Calculated properties

According to r²SCAN+rVV10 with HSE06 band edges, Ni on Hf's site in 1T-HfS2 [P-3m1] (remark: this method missed its lab check) has a most positive thermodynamically stable charge state of 0.00 e and a lower limit of the stable charge states of -2 e.